Task: estimate the an independent-particle absorption spectrum (r2SCAN+rVV10, shifted to HSE06's gap) result for the cesium barium arsenide CsBaAs (space group F-43m).
Answer: IPA optical dielectric constant 6.60, independent-particle birefringence Δn in the long-wavelength limit 0.000, static refractive index in the independent-particle approximation 2.57, spread in the absorption edge across light polarizations 0.00 eV and theoretical energy of the absorption threshold above the fundamental gap 0.34 eV

Task: estimate the r2SCAN+rVV10 with independent particles and HSE06's gap result for Ca2PCl (space group R-3m).
Answer: IPA optical dielectric constant 5.18, spread in the absorption edge across light polarizations 0.31 eV, theoretical maximum solar cell efficiency for a film 500 nm thick 9.7 % and α(589 nm) 0.00 per μm

Task: estimate the r2SCAN+rVV10 with independent particles and HSE06's gap result for Ruddlesden–Popper Cs2SnI4.
Answer: IPA optical dielectric constant 5.65, spread in the absorption edge across light polarizations 1.39 eV, theoretical maximum solar cell efficiency for a film 500 nm thick 33.4 % and α(589 nm) 13.68 per μm

Q: What does r2SCAN with independent particles and HSE06's gap give for Sn2OF2 (space group C2/m)?
A: The IPA optical dielectric constant is 4.17, the νd is 12.6, the spread in the absorption edge across light polarizations is 0.40 eV and the α(589 nm) is 0.00 per μm.

Q: What does r2SCAN+rVV10 with independent particles and HSE06's gap give for LiGe2N3 (space group Imm2)?
A: The IPA optical dielectric constant is 4.61, the νd is 30.0, the spread in the absorption edge across light polarizations is 1.02 eV and the α(589 nm) is 0.00 per μm.

Task: estimate the r2SCAN with independent particles and HSE06's gap result for Sr8Al12O21Te2 (space group Cm).
Answer: IPA optical dielectric constant 3.28, νd 15.8, spread in the absorption edge across light polarizations 0.32 eV and α(589 nm) 0.00 per μm

Task: estimate the r2SCAN with independent particles and optB86b-vdW's gap result for Sn(NH2)I (space group Immm).
Answer: IPA optical dielectric constant 7.49 and spread in the absorption edge across light polarizations 1.58 eV

Q: What does r2SCAN+rVV10 with independent particles and r2SCAN+rVV10's gap give for the rubidium cadmium arsenide RbCdAs (space group P63/mmc)?
A: The IPA optical dielectric constant is 13.16 and the spread in the absorption edge across light polarizations is 1.58 eV.